Simulation summary

When the reaction Ga* + 3 CH3SH(g) → Ga vacancy holding 3 H + Ga(SCH3)3(g) at a top Ga atom (originally bonded to 3 O) on clean β-Ga₂O₃(010) surface (1.37 nm² cell) is calculated with rev-vdW-DF2//r2SCAN+rVV10 (remark: r2SCAN+rVV10 missed its lab check on which materials etch; the surface is metastable, as it has a lower form), the overall ΔE per removed atom is -3.12 eV. We ran rev-vdW-DF2//r2SCAN+rVV10 on the etch reaction YF3(s) + CO(g) → YF3(CO)(g) of YF₃(s) (Pnma) (remark: only r2SCAN+rVV10 has a lab check's verdict) and found that its overall ΔE per removed atom is 3.60 eV. We ran RPBE//r2SCAN+rVV10 on the etch reaction FeCl2(s) + TMEDA(g) → FeCl2(TMEDA)(g) (TMEDA = tetramethylethylenediamine) of bulk FeCl2 (C2/m) (remark: only r2SCAN+rVV10 has a lab check's verdict) and found that its overall ΔE per removed atom is -0.64 eV. When the reaction Ag* + Cl* + PMe3(g) → Ag vacancy + AgCl(PMe3)(g) at a top Ag atom (originally bonded to 4 Cl) on (100) facet of AgCl (1.81 nm² cell) is calculated with ωB97M-V//r2SCAN+rVV10 (remark: not checked against measurements; the whole slab distorted, so it may not be the real surface), the overall ΔE per removed atom is 1.34 eV. We ran r2SCAN+rVV10 on the etch reaction CuCl(s) + HCOOH(g) → Cu(HCOO)(g) + HCl(g) of CuCl(s) (F-43m) and found that its overall ΔE per removed atom is 3.35 eV. When the reaction Zn* + 2 F* + PEt3(g) → Zn vacancy + ZnF2(PEt3)(g) at a top Zn atom (originally bonded to 5 F) on (110) facet of ZnF₂ (1.65 nm² cell) is calculated with HSE06-D3(BJ)//r2SCAN+rVV10 (remark: not checked against measurements), the overall ΔE per removed atom is 2.36 eV. When the reaction Al* + 3 F* + 2 pyridine(g) → Al vacancy + AlF3(py)2(g) (py = pyridine) at a top Al atom (originally bonded to 5 F) on a-AlF₃ (1.39 nm² cell) is calculated with r2SCAN+rVV10 (remark: not checked against measurements; one site of one small amorphous model), the overall ΔE per removed atom is 1.49 eV. We ran ωB97M-V//r2SCAN+rVV10 on the etch reaction InF3(s) + PEt3(g) → InF3(PEt3)(g) of InF₃(s) (R-3c) (remark: only r2SCAN+rVV10 has a lab check's verdict) and found that its overall ΔE per removed atom is 1.68 eV. When the reaction Y* + 3 HCl(g) + N2H4(g) → Y vacancy holding 3 H + YCl3(N2H4)(g) at a top Y atom (originally bonded to 5 O) on bare (111) facet of bixbyite-structured Y₂O₃ (1.94 nm² cell) is calculated with rev-vdW-DF2//r2SCAN+rVV10 (remark: not checked against measurements), the overall ΔE per removed atom is -1.56 eV. We ran rev-vdW-DF2//r2SCAN+rVV10 on the reaction Ga* + 3 F* + 2 Zn(C2H5)2(g) → Ga vacancy + GaF(C2H5)2(g) + 2 ZnF(C2H5)(g) at a top Ga atom (originally bonded to 5 F) on a-GaF₃ (1.39 nm² cell) (remark: r2SCAN+rVV10 missed its lab check on which materials etch; one site of one small amorphous model) and found that its overall ΔE per removed atom is 1.50 eV. When the reaction Sn* + 4 F* + 4 SiI4(g) → Sn vacancy + SnI4(g) + 4 SiFI3(g) at a top Sn atom (originally bonded to 6 F) on SnF4(001) (1.65 nm² cell) is calculated with HSE06-D3(BJ)//r2SCAN+rVV10 (remark: r2SCAN+rVV10 missed its lab check on which materials etch), the overall ΔE per removed atom is -0.58 eV. We ran ωB97M-V//r2SCAN+rVV10 on the reaction Sc* + 3 F* + 2 PMe3(g) → Sc vacancy + ScF3(PMe3)2(g) at a top Sc atom (originally bonded to 6 F) on sixfold-coordinated site on ScF₃(100) (1.62 nm² cell) (remark: not checked against measurements; includes a rearrangement of the surface; the vacancy's form may be peculiar to r2SCAN+rVV10) and found that its overall ΔE per removed atom is 2.48 eV. We ran HSE06-D3(BJ)//r2SCAN+rVV10 on the etch reaction MnCl2(s) + 2 HBr(g) → MnBr2(g) + 2 HCl(g) of MnCl₂(s) (R-3m) (remark: only r2SCAN+rVV10 has a lab check's verdict) and found that its overall ΔE per removed atom is 2.15 eV.